DFT results

[DFT-PBEsol] Co-Cu compound CoCu3 (space group Cmmm), +3% biaxial strain in the (001) plane, other dimensions held: mean distance to the closest neighbouring atom = 2.446 Å, d_min(Cu–first shell) = 2.446 Å, longest Cu bond length in the first coordination shell = 2.596 Å
[DFT (r2SCAN)] copper sulfide (Cu3S4) (space group Fd-3m), on the lattice of Co3S4: mean distance to the closest neighbouring atom = 2.149 Å, mean radius of the first coordination shell around the copper site = 2.218 Å
[rVV10] Ga2Ge2Te5 (space group P-3m1), on the lattice of Sc2Ge2Te5: mean distance to the closest neighbouring atom = 2.901 Å, average Ga-site bond length (6 nearest neighbors) = 3.008 Å
[DFT (r2SCAN)] hexagonal chromium disilicide, +2.4% uniaxial strain along [0001], other dimensions held: mean distance to the closest neighbouring atom = 2.496 Å, d_min(Si–first shell) = 2.495 Å, longest Si bond length in the first coordination shell = 2.526 Å
[DFT (r2SCAN)] aluminium phosphide (space group F-43m), on the lattice of AlAs: mean distance to the closest neighbouring atom = 2.458 Å, average P-site bond length (4 nearest neighbors) = 2.458 Å
[DFT (r2SCAN)] Ga6PAs5 (space group Cm), on the lattice of In6PAs5: mean distance to the closest neighbouring atom = 2.610 Å, average Ga-site bond length (4 nearest neighbors) = 2.631 Å
[rev-vdW-DF2] ordered W0.5Mo0.5S0.5Se1.5 (space group P3m1), +4.5% shear strain between [1-100] and [11-20]: mean distance to the closest neighbouring atom = 2.484 Å, d_min(S–first shell) = 2.413 Å, longest S bond length in the first coordination shell = 2.447 Å
[DFT-PBE] Ti-Mo compound TiMo7 (space group P2/m), +5.4% shear strain between [100] and [010]: mean distance to the closest neighbouring atom = 2.692 Å, d_min(Mo–first shell) = 2.689 Å, longest Mo bond length in the first coordination shell = 2.787 Å
[DFT-PBE] Au2BiSbSe4 (space group Cc), on the lattice of Au2BiSbS4: mean distance to the closest neighbouring atom = 2.530 Å, mean radius of the first coordination shell around the selenium site = 2.526 Å
[DFT (r2SCAN)] Cd3Zn5S8 (space group P3m1), +3% uniaxial strain along [1-100], other dimensions held: mean distance to the closest neighbouring atom = 2.403 Å, d_min(Zn–first shell) = 2.341 Å, longest Zn bond length in the first coordination shell = 2.426 Å
[DFT-PBE] manganese iron arsenide (MnFeAs) (space group P-62m), +0.75% biaxial strain in the (10-10) plane (remark: doubtful: the result may have an error that comes from the set-up or the analysis): mean distance to the closest neighbouring atom = 2.429 Å
[DFT-PBEsol] BaBiO2Cl (space group Cmcm), on the lattice of PbBiO2Cl: mean distance to the closest neighbouring atom = 2.448 Å, average Ba-site bond length (4 nearest neighbors) = 2.559 Å
[DFT (LDA)] Na-Pb compound Na3Pb2 (space group C2/m), +3% shear strain between [001] and [010]: mean distance to the closest neighbouring atom = 3.236 Å, d_min(Pb–first shell) = 3.218 Å, longest Pb bond length in the first coordination shell = 3.543 Å
[rev-vdW-DF2] GeSb2Se4, sheet, -0.75% biaxial strain in its plane: mean distance to the closest neighbouring atom = 2.778 Å, z_max − z_min of the atomic positions = 10.60 Å, d_min(Sb–first shell) = 2.790 Å, longest Sb bond length in the first coordination shell = 2.992 Å
[DFT-PBE] zincblende gallium(III) nitride, +2.25% uniaxial strain along [001], other dimensions held: mean distance to the closest neighbouring atom = 1.985 Å, d_min(Ga–first shell) = 1.985 Å, longest Ga bond length in the first coordination shell = 1.985 Å
[DFT-PBEsol] hafnium tin selenide (HfSn3Se8), sheet, -2% biaxial strain in its plane: mean distance to the closest neighbouring atom = 2.673 Å, z_max − z_min of the atomic positions = 3.307 Å, d_min(Sn–first shell) = 2.680 Å, longest Sn bond length in the first coordination shell = 2.740 Å
[DFT-PBEsol] Sr-Zr-Co-Ni compound Sr3Zr3Co2Ni2 (space group Cm), +1% biaxial strain in the (100) plane, other dimensions held: mean distance to the closest neighbouring atom = 2.584 Å, d_min(Sr–first shell) = 2.937 Å, longest Sr bond length in the first coordination shell = 3.263 Å
[DFT (r2SCAN)] GeSc2Se2Te2 (space group I-4m2), -3.6% biaxial strain in the (001) plane, other dimensions held: mean distance to the closest neighbouring atom = 2.748 Å, d_min(Ge–first shell) = 2.788 Å, longest Ge bond length in the first coordination shell = 2.800 Å
[DFT-PBEsol] ordered InSb0.1P0.3As0.6 (space group P1), +4.5% shear strain between [001] and [100]: mean distance to the closest neighbouring atom = 2.593 Å, d_min(In–first shell) = 2.547 Å, longest In bond length in the first coordination shell = 2.791 Å
[DFT-PBEsol] Ga2NP (space group Pm), +2% biaxial strain in the (100) plane, other dimensions held: mean distance to the closest neighbouring atom = 2.100 Å, d_min(N–first shell) = 1.970 Å, longest N bond length in the first coordination shell = 2.173 Å
[DFT (r2SCAN)] rocksalt potassium fluoride, +2.4% biaxial strain in the (001) plane, other dimensions held: mean distance to the closest neighbouring atom = 2.658 Å, d_min(F–first shell) = 2.658 Å, longest F bond length in the first coordination shell = 2.722 Å
[DFT (r2SCAN)] xenotime yttrium orthophosphate, +6.75% shear strain between [100] and [001]: mean distance to the closest neighbouring atom = 1.659 Å, d_min(P–first shell) = 1.536 Å, longest P bond length in the first coordination shell = 1.545 Å
[DFT-PBE] GeSiC2 (space group P-4m2), -2.25% biaxial strain in the (001) plane, other dimensions held: mean distance to the closest neighbouring atom = 1.898 Å, d_min(Si–first shell) = 1.880 Å, longest Si bond length in the first coordination shell = 1.880 Å
[DFT-PBEsol] layered perovskite Sr2MoO4 (space group I4/mmm), on the lattice of Sr2SnO4: mean distance to the closest neighbouring atom = 2.147 Å, average Mo-site bond length (6 nearest neighbors) = 2.034 Å